Simulation summary

We ran harmonic transition-state theory on rev-vdW-DF2 on the reaction Ru(CH3CH)Cp(CO)2* → RuCp(CO)2* + CH3CH* on Ru(10-15) (remark: this method missed its lab check on barriers) and found that its log10 of the forward rate constant in s⁻¹ (200 °C) is 12.6, its log10 of the forward rate constant in s⁻¹ (300 °C) is 12.5, its log10 of the forward rate constant in s⁻¹ (400 °C) is 12.5 and its log10 of the backward rate constant in s⁻¹ (300 °C, per site at unit coverages) is -0.5.

We ran harmonic transition-state theory on optB88-vdW//rev-vdW-DF2 on the dissociation of adsorbed CH2C into adsorbed CHC and H on Mo(110) (remark: the same calculation in rev-vdW-DF2 missed its lab check on barriers; the saddle is mainly another motion than the bond's breaking) and found that its log10 of the forward rate constant in s⁻¹ (200 °C) is 11.4, its log10 of the forward rate constant in s⁻¹ (300 °C) is 11.6, its log10 of the forward rate constant in s⁻¹ (400 °C) is 11.7 and its log10 of the backward rate constant in s⁻¹ (300 °C, per site at unit coverages) is 3.3.